Calculated properties

a (10$\bar{1}$0)-oriented Fe$_{2}$PtNi surface (space group R$\bar{3}$m) (5.3 Å thick film) was studied in DFT-PBEsol, where its surface formation energy equals 2.28 J/m². The (100) surface of Hf2Nb2CN2 (space group Imm2) (6.6 Å film) was studied in DFT-HSE06 (remark: doubtful: it includes the strain energy of another functional's geometry), where its surface formation energy equals 1.73 J/m². Within r²SCAN+D3(BJ)-ATM, a (010)-oriented InAlTe$_{3}$ surface (space group Cc) (6.4 Å thick film) is found to have a surface formation energy of 0.41 J/m². Within r²SCAN+SOC, a (100)-oriented HfPd$_{2}$Cu surface (space group I4/mmm) (3.9 Å thick film) (remark: doubtful: it includes the strain energy of another functional's geometry) is found to have a surface formation energy of 2.08 J/m². The (001) surface of CaIrIn4 (space group Pmma) (14.9 Å film) was studied in DFT (LDA) (remark: doubtful: it includes the strain energy of another functional's geometry), where its surface formation energy equals 1.13 J/m². Within DFT-r2SCAN, a (100)-oriented AmOCl surface (space group P4/nmm) (7.9 Å thick film) (remark: doubtful: it includes the strain energy of another functional's geometry) is found to have a surface formation energy of 0.73 J/m². Within WC, the (11-20) surface of V3Ru4Zn (space group R-3m) (6.3 Å film) (remark: doubtful: it includes the strain energy of another functional's geometry) is found to have a surface formation energy of 2.91 J/m². Within DFT-HSE06, a (100)-oriented CoNbGe$_{2}$ surface (space group P4/nmm) (9.2 Å thick film) (remark: doubtful: it includes the strain energy of another functional's geometry) is found to have a surface formation energy of 2.07 J/m². a (101)-oriented Zr$_{4}$PtGa surface (space group P4/mcc) (4.2 Å thick film) was studied in DFT-r2SCAN, where its surface formation energy equals 1.77 J/m². Within HISS, a (11$\bar{2}$0)-oriented LaZrNi$_{2}$Ge$_{2}$ surface (space group P$\bar{3}$m1) (6.3 Å thick film) (remark: doubtful: it includes the strain energy of another functional's geometry) is found to have a surface formation energy of 1.82 J/m². a (001)-oriented RuSeTe surface (space group P2$_{1}$/c) (12.3 Å thick film) was studied in LAK (remark: doubtful: it includes the strain energy of another functional's geometry), where its surface formation energy equals 0.63 J/m². Within DFT-r2SCAN, the (0001) surface of trigonal Na3InCl6 (space group P-31c) (12.4 Å film) is found to have a surface formation energy of 0.11 J/m².